First-principles data

According to rVV10, a Pt3Te8(0001) slab (#148) (slab thickness = 3.6 Å) has a work function of 4.08 eV.
According to LDA, Na2MnBr2Cl2 (#25) has a largest single-site spin moment (m_max) of 4.302 μ_B.
At the r2SCAN+SOC level, a TaPd6Cu5(0 1 0) slab (#65) (slab thickness = 5.9 Å) (remark: doubtful: it includes the strain energy of another functional's geometry) shows a specific surface energy of 1.62 J/m².
At the HSE level, the point defect S_{O} (site 1 of 4) in YIrO4 (#14) (1 out of 32) shows an electronic density of states near the Fermi level (within about 0.4 eV) of 0.202 states/eV per atom.
At the GGA-PBEsol level, the neutral point defect O_{i} in clinohedrite (CaH2ZnSiO5) (40-atom supercell, referenced to the pure elements) shows an energy of formation of 1.25 eV.
At the optB86b-vdW level, a ScHfP2(10-10) slab (#166) (slab thickness = 6.4 Å) shows an electronic density of states near the Fermi level (within about 0.2 eV) of 0.726 states/eV per atom.
According to GGA-PBEsol, the point defect Au_{Pt} (site 1 of 2) in Pt3Al (#140) (1 out of 24) has an electronic density of states near the Fermi level (within about 0.4 eV) of 0.495 states/eV per atom.
According to HSE12s, a CoPtNi2Al2(1 1 0) slab (#99) (slab thickness = 8.0 Å) (remark: doubtful: the cells may be in different spin or electronic states, so their differences needn't come from the stated change) has a net magnetic moment μ of 0.45 μ_B/atom.
At the r²SCAN level, a LaPtGe3(1 0 0) slab (#107) (slab thickness = 4.5 Å) shows a calculated energy band gap of 0.00 eV.
At the HSEsol level, a (100)-oriented film of Fe3Ir8 (t_film ≈ 8 Å, surface ∥ parent {510}_cubic, outermost Ir → Co) shows a calculated energy band gap of 0.00 eV.
At the r²SCAN level, Sc2CoNiGa10 (P4/mmm) shows an electronic density of states near the Fermi level (within about 0.4 eV) of 0.308 states/eV per atom.
At the LDA level, the neutral point defect V_{In} in InCuGa2O4 (#12) (periodic cell with 32 atoms) shows an electronic density of states near the Fermi level (within about 0.4 eV) of 0.100 states/eV per atom.
At the HSE level, the (100) surface of Fr4TlBr5 (I4) (11.3 Å film) shows an E_vac − E_CBM of 1.11 eV.
At the r2SCAN+D4 level, SrMg6Ga2 (#123) shows an electronic density of states near the Fermi level (within about 0.4 eV) of 0.362 states/eV per atom.
At the r²SCAN level, the neutral point defect V_{Ga} in Fe6Ga2B (#157) (periodic cell with 27 atoms) (remark: doubtful) shows a net spin magnetisation per cell of 46.46 μ_B.
According to GGA-PBEsol, the (101) surface of Ti5GaSb2 (I4/mcm) (6.9 Å film) has a specific surface energy of 1.81 J/m².